Formula & Space group & Case & Functional & Remark & Result \\
\hline
ZnO & P63mc & prismatic stacking fault on (11-20), with a shift of 1/2[1-101], repeated every 31 Å & r2SCAN & not checked against measurements; a shift away from the gap comes only from the repetition & computed decrease in band gap 0.001 eV; valence band edge shift with respect to the perfect crystal 0.016 eV; conduction band offset relative to the perfect crystal (positive upward) 0.015 eV \\
BN & F-43m & coherent twin boundary with (111) as the twin plane, rotation twin, +3% strain along the plane normal (tension positive), mechanical work at that constant stress taken into account, period 34 Å & r2SCAN & not checked against measurements; a shift away from the gap comes only from the repetition & computed decrease in band gap -0.051 eV; valence band edge shift with respect to the perfect crystal 0.013 eV; conduction band offset relative to the perfect crystal (positive upward) 0.063 eV \\
GaN & P6_3mc & intrinsic I1 fault on the (0001) plane, repeat distance 49 Å & r2SCAN & not checked against measurements & computed decrease in band gap 0.026 eV; valence band edge shift with respect to the perfect crystal 0.012 eV; conduction band offset relative to the perfect crystal (positive upward) -0.014 eV \\
Ge & P6_3/mmc & intrinsic I1 fault on the (0001) plane, repeat distance 50 Å & r2SCAN & not checked against measurements; a shift away from the gap comes only from the repetition & computed decrease in band gap -0.017 eV; valence band edge shift with respect to the perfect crystal -0.012 eV; conduction band offset relative to the perfect crystal (positive upward) 0.005 eV \\
GaP & F-43m & intrinsic stacking fault on (111), under 3% compressive strain along the plane's normal, counting the work against that constant stress, repeated every 52 Å & TASK on r2SCAN geometries & not checked against measurements; a shift away from the gap comes only from the repetition & computed decrease in band gap 0.018 eV; valence band edge shift with respect to the perfect crystal -0.010 eV; conduction band offset relative to the perfect crystal (positive upward) -0.028 eV \\
ZnSe & F-43m & intrinsic stacking fault on (111), under 2% compressive biaxial strain in the plane, repeated every 46 Å & TASK on r2SCAN geometries & not checked against measurements; a shift away from the gap comes only from the repetition & computed decrease in band gap -0.004 eV; valence band edge shift with respect to the perfect crystal 0.004 eV; conduction band offset relative to the perfect crystal (positive upward) 0.008 eV \\
InAs & F-43m & coherent twin boundary with (111) as the twin plane, ortho-twin, ε∥ = −2% (biaxial), boundary spacing 36 Å & r2SCAN & not checked against measurements; a shift away from the gap comes only from the repetition & computed decrease in band gap -0.004 eV; valence band edge shift with respect to the perfect crystal 0.005 eV; conduction band offset relative to the perfect crystal (positive upward) 0.009 eV \\
AlAs & F-43m & shifted antiphase boundary on (110), after sliding sideways from the ideal structure, repeated every 30 Å & HSE06 on r2SCAN geometries & not checked against measurements; a shift away from the gap comes only from the repetition & computed decrease in band gap 0.187 eV; valence band edge shift with respect to the perfect crystal 0.217 eV; conduction band offset relative to the perfect crystal (positive upward) 0.030 eV \\
CdS & P6_3mc & intrinsic I2 fault on the (0001) plane, repeat distance 47 Å & TASK on r2SCAN geometries & not checked against measurements & computed decrease in band gap 0.032 eV; valence band edge shift with respect to the perfect crystal 0.009 eV; conduction band offset relative to the perfect crystal (positive upward) -0.024 eV \\
InSb & F-43m & APB on (110), with in-plane displacement from the ideal configuration, normal strain ε⊥ = +3%, including work against constant σ⊥, fault repeat distance 31 Å & TASK on r2SCAN geometries & not checked against measurements & computed decrease in band gap 0.156 eV; valence band edge shift with respect to the perfect crystal 0.146 eV; conduction band offset relative to the perfect crystal (positive upward) -0.010 eV \\
SiC & P6_3mc & (6,2) DSSF on (0001), polytype 4H, Zhdanov numbers along the outward normal of the Si face, one fault per 50 Å & HSE06 on r2SCAN geometries & - & computed decrease in band gap 0.700 eV; valence band edge shift with respect to the perfect crystal 0.038 eV; conduction band offset relative to the perfect crystal (positive upward) -0.661 eV; computed bandgap of the fault-free crystal 3.139 eV \\
AlP & F-43m & four-layer ABAB-stacked (hexagonal) inclusion on (111), both boundaries taken together, periodic images 51 Å apart & r2SCAN & not checked against measurements; a shift away from the gap comes only from the repetition & computed decrease in band gap 0.010 eV; valence band edge shift with respect to the perfect crystal 0.052 eV; conduction band offset relative to the perfect crystal (positive upward) 0.042 eV \\
AlN & F-43m & extrinsic stacking fault (ESF) on (111), repeat distance 48 Å & HSE06 on r2SCAN geometries & - & computed decrease in band gap 0.128 eV; valence band edge shift with respect to the perfect crystal 0.125 eV; conduction band offset relative to the perfect crystal (positive upward) -0.003 eV; computed bandgap of the fault-free crystal 4.544 eV \\
InP & P6_3mc & (10-10) IDB*, repeat distance 29 Å & r2SCAN & not checked against measurements; a shift away from the gap comes only from the repetition & computed decrease in band gap -0.030 eV; valence band edge shift with respect to the perfect crystal -0.008 eV; conduction band offset relative to the perfect crystal (positive upward) 0.022 eV \\
CdTe & F-43m & coherent twin boundary with (111) as the twin plane, rotation-type twin, equibiaxial in-plane tensile strain of 2%, twin-to-twin separation 34 Å & r2SCAN & not checked against measurements; a shift away from the gap comes only from the repetition & computed decrease in band gap -0.011 eV; valence band edge shift with respect to the perfect crystal -0.005 eV; conduction band offset relative to the perfect crystal (positive upward) 0.007 eV \\
GaAs & F-43m & APB on (110), offset in-plane from the ideal structure, fixed normal stress giving 3% compression along the normal, incl. work against it, fault separation d = 29 Å & r2SCAN & not checked against measurements & computed decrease in band gap 0.251 eV; valence band edge shift with respect to the perfect crystal 0.241 eV; conduction band offset relative to the perfect crystal (positive upward) -0.011 eV \\